DFT results

Q: What does DFT-r2SCAN give for Pd$_2$Pt in I4/mmm?
A: The lowest optical phonon at the zone centre (negative if imaginary) is 112.5 cm⁻¹.

Q: What does DFT-r2SCAN give for ordered In$_{0.5}$Ga$_{0.5}$P$_{0.5}$Sb$_{0.5}$ in Cm (remark: doubtful: it includes the strain energy of another functional's geometry)?
A: The formation energy is -0.29 eV per atom.

Task: estimate the HSE06@PBE result for ordered Mg$_{0.75}$Cd$_{0.125}$Zn$_{0.125}$O in P2/m (+1.5% biaxial strain in the (010) plane, other dimensions held).
Answer: calculated band gap 4.20 eV

Q: What does DFT-r2SCAN give for ordered Sc$_{0.5}$Al$_{0.25}$Ga$_{0.25}$N in Pmmm?
A: The lowest optical phonon at the zone centre (negative if imaginary) is 24.10 cm⁻¹.

Q: What does PBEsol+D3(BJ) give for ordered AlP$_{0.25}$As$_{0.75}$ in Pmm2 (-2.4% biaxial strain in the (001) plane, other dimensions held)?
A: The calculated smallest direct gap is 1.185 eV.

Q: What does DFT-PBEsol give for silver(I) chromate (Ag$_2$CrO$_4$) in Cmcm (remark: without LO-TO splitting)?
A: The highest zone-center phonon is 859 cm⁻¹.

Q: What does DFT (LDA) give for CuBa$_2$TeSe$_6$ in I4/m (at 1.5 GPa)?
A: The density of states within about 0.2 eV of the Fermi level is 0.249 states/eV per atom.

Task: estimate the DFT-r2SCAN result for In$_2$Ba in P4/nmm (-1.5% uniaxial strain along [110]) (remark: doubtful).
Answer: lowest optical phonon at the zone centre (negative if imaginary) 50.68 cm⁻¹

Q: What does GFN1-xTB (tight binding) give for ordered GaP$_{0.2}$As$_{0.6}$Sb$_{0.2}$ in R3m?
A: The bulk modulus is 59 GPa.

Q: What does DFT (LDA) give for Fe2Ni in P-3m1 (remark: doubtful)?
A: The volume is 9.8 Å³ per atom.

Q: What does DFT-PBEsol give for BaHf2O5 in C2/m (+1.5% uniaxial strain along [010])?
A: The energy relative to the unstrained cell is 2.417 meV/atom and the uniaxial stress, positive in tension is 3.626 GPa.

Task: estimate the GFN1-xTB (tight binding) result for B31 nickel monosilicide (+1.6% biaxial strain in the (001) plane) (remark: doubtful: it relaxed to a cell whose proportions differ from the given one's by over 8%).
Answer: energy relative to the unstrained cell 2.691 meV/atom and mean in-plane stress, positive in tension 1.909 GPa